Tl2TiI5Br (I4mm) was studied in r²SCAN+rVV10, where its minimum Ti–Br interatomic distance equals 2.45 Å, its minimum Ti–I interatomic distance equals 2.70 Å and its minimum Tl–I interatomic distance equals 3.71 Å.